Computed values

According to r2SCAN, Sn3SSe2 (Immm) has a B0 of 54 GPa.
According to PBE, Sc2InAlN4 (P2/m) (+2.25% uniaxial strain along [001], other dimensions held) has a nearest-neighbor distance averaged over all atoms of 2.219 Å, a shortest Sc–neighbor distance in the first coordination shell of 2.214 Å and a first-shell Sc bond distance (max.) of 2.349 Å.
At the PBEsol level, ScBi (Fm-3m) shows a near-Fermi-level density of states (DOS, window half-width ≈ 0.2 eV) of 0.199 states/eV per atom, a ⟨vF⟩ of 6.372 10⁵ m/s, a GH of 33.13 GPa, a polycrystalline Young's modulus (Hill) of 85.03 GPa, an elastic stiffness constant C11 of 152.1 GPa and an elastic stiffness constant C12 of 22.10 GPa.
According to PBEsol, Hf4Ni7Ge6 (Im-3m) (+1.5% biaxial strain in the (001) plane) has a near-Fermi-level density of states (DOS, window half-width ≈ 0.4 eV) of 0.733 states/eV per atom, an E_strain of 4.656 meV per atom and an average of the two in-plane principal stresses (tension taken as positive) of 3.585 GPa.